Simulation summary

crystal  case  functional  peak magnitude of the restoring force acting on the O recoil [eV/Å]  vertical distance risen by O at the point of strongest force [angstrom]  trajectory angle to the surface normal upon detachment of the oxygen [degrees]  parallel kinetic energy E_∥ of O on clearing the surface [eV]  slab KE as O clears the surface [eV]  maximum slab-atom displacement d_max as the O clears the surface [angstrom]
bare bixbyite Y2O3(111)  recoil ejection of O from the surface, cell 1.94 nm², 0 K, highest O in the slab (3 O-Y bonds to the surface) recoiling with 12.43 eV at 25° from the outward normal, azimuth random and open, single trajectory  r²SCAN molecular dynamics  4.71  1.20  54  2.23  0.50  0.34
bare rutile TiO2(110)  recoil ejection of O from the surface, kick 50° from the outward normal at a random open azimuth to the O atom, which has 2 O-Ti bonds to the surface and is outermost, 1.15 nm² cell at 0 K, one trajectory after a recoil of 11.1 eV  r²SCAN molecular dynamics  5.10  0.84  55  0.52  1.52  0.57
tungsten (110) (clean starting surface, added oxygen coverage 21.2 nm⁻²)  recoil ejection of O from the surface, 9.18 eV O recoil perpendicular to and away from the surface, outermost site, 1 O–W surface bond, cell area 0.85 nm², 0 K, one run  r²SCAN molecular dynamics  7.59  0.53  53  0.43  0.29  0.34